Calculated properties

Within r2SCAN, MnTa4W3 in P4/mmm is found to have a 450 nm reflectance of 52 %, a 550 nm reflectance of 51 %, a 633 nm reflectance of 54 % and a 650 nm reflectance of 55 %. AlPd2Pt5 in Pbam was studied in r2SCAN, where its 450 nm reflectance equals 65 %, its 550 nm reflectance equals 70 %, its 633 nm reflectance equals 72 % and its 650 nm reflectance equals 72 %. Within r2SCAN, Au2SbZn2 in I4/mmm is found to have a 450 nm reflectance of 66 %, a 550 nm reflectance of 68 %, a 633 nm reflectance of 69 % and a 650 nm reflectance of 68 %. Ca2GaPd2 in Immm was studied in r2SCAN, where its 450 nm reflectance equals 46 %, its 550 nm reflectance equals 57 %, its 633 nm reflectance equals 58 % and its 650 nm reflectance equals 59 %.